tetragonal ZrGaSe (P4/nmm, No. 129) was studied in r2SCAN meta-GGA, where its E$_{form}$ equals -1.08 eV atom⁻¹.
Within r²SCAN+rVV10, monoclinic C$_5$H$_4$N$_2$O$_5$Pb (P2$_1$/c, No. 14) is found to have an elastic stiffness C44 of 7.6 GPa, an elastic stiffness C55 of 10.3 GPa, an elastic stiffness C66 of 27.7 GPa, an elastic stiffness C15 of 13.0 GPa, an elastic stiffness C25 of 9.2 GPa and an elastic stiffness C35 of 1.2 GPa.
monoclinic Cu$_3$Ni$_2$Y$_2$ (C2/m, No. 12) was studied in r2SCAN meta-GGA, where its shear modulus G equals 35.9 GPa, its elastic modulus (E) equals 96.6 GPa, its Poisson's coefficient ν equals 0.35, its calculated density equals 7.17 g/cm^3, its K equals 104 GPa and its universal anisotropy index A^U equals 0.72.
Within r²SCAN+rVV10, orthorhombic C$_3$H$_8$N$_2$O$_6$Zn (P2$_1$2$_1$2$_1$, No. 19) is found to have a minimum N–H interatomic distance of 1.02 Å, a minimum H–C interatomic distance of 1.10 Å, a minimum C–O interatomic distance of 1.25 Å and a minimum Zn–O interatomic distance of 2.05 Å.
monoclinic RhY$_3$Si$_3$ (C2/m, No. 12) was studied in HSE06 hybrid DFT, where its calculated band gap equals 0.00 eV.
Within r²SCAN+rVV10, monoclinic C$_{12}$H$_{16}$N$_2$ (P2$_1$/c, No. 14) is found to have an average Bader volume of C of 8.9 Å3, an average Bader volume of H of 6.7 Å3 and an average Bader volume of N of 22.0 Å3.
Ni3Mn3S8 (R-3m) was studied in r2SCAN meta-GGA, where its Ni 3d PDOS at E$_F$ (states/eV/Ni atom) equals 0.73, its Mn 3d PDOS at E$_F$ (states/eV/Mn atom) equals 0.27 and its S 3p PDOS at E$_F$ (states/eV/S atom) equals 0.30.
Within r²SCAN+U+rVV10, C5H12MnN2O9 (P-1) is found to have a calculated direct band gap deformation potential ∂E$_g$,dir/∂ln V of 3.71 eV, a slope of ln(magnetic moment) vs. ln(volume) of 0.00 and a K of 19.5 GPa.
Within r²SCAN+rVV10, trigonal InCdTmCl$_6$ (P$\bar{3}$1c, No. 163) is found to have a hole eff. mass (ab plane) of 1.8 m_0 and an effective mass of holes in the c direction of 0.77 m_0.
rhombohedral Zn$_2$Zr$_3$Y$_2$ (R3m, No. 160) was studied in r2SCAN meta-GGA, where its plasma energy ħω_p equals 1.25 eV, its rms Fermi velocity ⟨v_F²⟩^(1/2) equals 2.33 ×10⁵ m/s, its product of resistivity and mean free path equals 79.0 ×10⁻¹⁶ Ω m², its ħω_p,min equals 0.86 eV, its maximum plasma frequency equals 1.41 eV and its ρ$_{0λ}$ along the best axis equals 64.5 ×10⁻¹⁶ Ω m².
Within r2SCAN meta-GGA, cubic PtFe$_3$ (Pm$\bar{3}$n, No. 223) is found to have a distance between nearest iron atoms of 2.36 Å and a minimum Fe–Pt interatomic distance of 2.64 Å.
triclinic C$_7$H$_3$Cl$_2$NO (P$\bar{1}$, No. 2) was studied in r²SCAN+rVV10, where its average Bader charge of C equals 0.29 e, its average Bader charge of H equals 0.29 e, its average Bader charge of O equals -1.21 e, its average Bader charge of N equals -1.31 e and its average Bader charge of Cl equals -0.20 e.
Within r2SCAN meta-GGA, orthorhombic Ca$_5$Sr$_6$ (Immm, No. 71) is found to have an E$_{form}$ of 0.08 eV atom⁻¹.
Within r2SCAN meta-GGA, monoclinic CuPtCa$_2$ (P2$_1$/m, No. 11) is found to have an elastic stiffness C44 of 33.0 GPa, an elastic stiffness C55 of 25.7 GPa, an elastic stiffness C66 of 32.4 GPa, an elastic stiffness C15 of -1.4 GPa, an elastic stiffness C25 of 1.5 GPa and an elastic stiffness C35 of 6.2 GPa.
Within HSE06 hybrid DFT, monoclinic MnRb$_2$Br$_4$ (P2$_1$/m, No. 11) is found to have a largest sphere-integrated Mn moment magnitude of 4.39 μ_B.
Ni21Zn2B6 (Fm-3m) was studied in r2SCAN meta-GGA, where its net spin moment equals 0.00 μ_B/atom.
monoclinic SnThCs$_2$Te$_4$ (P2/m, No. 10) was studied in r2SCAN meta-GGA, where its electronic band gap at the r2SCAN level without SOC equals 1.14 eV.
Within r2SCAN meta-GGA, trigonal Pt$_2$Ir (P$\bar{3}$m1, No. 164) is found to have an Ir 5d PDOS at E$_F$ (states/eV/Ir atom) of 1.66 and a Pt 5d PDOS at E$_F$ (states/eV/Pt atom) of 1.27.
Within r2SCAN meta-GGA, tetragonal Pd$_2$YO$_4$ (I4$_1$/a, No. 88) is found to have a 450 nm reflectance of 28 %, a 550 nm reflectance of 19 %, a 633 nm reflectance of 14 % and a 650 nm reflectance of 14 %.
Within r2SCAN meta-GGA, orthorhombic Zn$_3$AgLa$_2$ (Fmmm, No. 69) is found to have a lightness in the CIE L*a*b* color space of 85, an a* of -3, a CIE b* of 10 and a CIELAB chroma C* of 10.
Within r2SCAN meta-GGA, orthorhombic ZnPtTi (Cmcm, No. 63) is found to have a Ti 3d PDOS at E$_F$ (states/eV/Ti atom) of 0.89, a Pt 5d PDOS at E$_F$ (states/eV/Pt atom) of 0.13 and a Zn 3d PDOS at E$_F$ (states/eV/Zn atom) of 0.009.
CsSrPS4 (P21/m) was studied in r²SCAN+rVV10 shifted to the HSE06 gap, where its RI at 589 nm (52° from the c axis) equals 2.07, its refractive index n along [010] at λ = 589 nm equals 2.11 and its n(589 nm) at 31° from the a axis equals 2.13.
monoclinic PuRb$_3$O$_4$ (P2/c, No. 13) was studied in HSE06 hybrid DFT, where its calculated E$_g$^dir equals 2.79 eV.
Within r²SCAN+rVV10, tetragonal In$_5$AgTe$_8$ (P$\bar{4}$2m, No. 111) is found to have an electron density-of-states effective mass of 0.12 m_0, a conduction band effective density of states N$_c$ at 300 K of 1e+18 cm⁻³, an energy offset of the second conduction band from the first of 0.24 eV, a hole eff. mass of 0.90 m_0, an effective hole mass for density of states calculations of 5.5 m_0 and a valence band effective density of states N$_v$ at 300 K of 3.2e+20 cm⁻³.
Within r2SCAN meta-GGA, La2OSe2 (P21/c) is found to have a minimum La–O interatomic distance of 2.41 Å and a minimum La–Se interatomic distance of 2.99 Å.
Within r2SCAN meta-GGA, rhombohedral Hf$_3$CoSe$_6$ (R$\bar{3}$, No. 148) is found to have an elastic stiffness C11 of 133 GPa, an elastic stiffness C12 of 29.2 GPa, an elastic stiffness C13 of 29.9 GPa, an elastic stiffness C33 of 96.5 GPa, an elastic stiffness C44 of 35.0 GPa and an elastic stiffness C14 of -0.3 GPa.
orthorhombic RhNiLa$_2$ (Amm2, No. 38) was studied in r2SCAN meta-GGA, where its rhodium 4d occupation number per atom equals 8.4 and its band center ε_4d − E$_F$ of occupied Rh states equals -2.43 eV.
Within r2SCAN meta-GGA, ZrTiBi (P4/nmm) is found to have a slope of ln(magnetic moment) vs. ln(volume) of 9.64 and a K of 106 GPa.
tetragonal NbB$_2$ (niobium diboride) (I4$_1$/amd, No. 141) was studied in r2SCAN meta-GGA, where its width of the hyperbolic frequency range equals 0.00 eV and its avg. Im ε$_{inter}$ for λ from 800 to 2500 nm equals 47.
Within r²SCAN+U, BaSrCo2O6 (P-6m2) is found to have an electric field gradient V$_{zz}$ at Ba of 13.3 ×10²¹ V/m², an asymmetry parameter of the electric field gradient at Ba of 0.23, a magnitude of the Ba quadrupole coupling constant of 75.9 MHz, a position of the highest-frequency peak in the barium NQR spectrum of 38.3 MHz, an electric field gradient V$_{zz}$ at Sr of 5.83 ×10²¹ V/m² and an asymmetry parameter of the electric field gradient at Sr of 0.15.
Bi2SbS4I (C2/m) was studied in r²SCAN shifted to the HSE06 gap + spin-orbit coupling, where its calculated offset of the absorption onset above the band gap equals 0.43 eV, its direct absorption edge (α = 10 μm⁻¹) equals 1.37 eV, its coefficient of direct absorption for 589 nm light equals 30 per μm and its ideal solar cell efficiency η (thickness L = 0.5 μm, direct absorption) equals 8.9 %.
orthorhombic CrFeO$_2$Cl$_2$ (Pmm2, No. 25) was studied in r²SCAN+U+rVV10, where its mean atomic volume equals 16.1 Å³ per atom.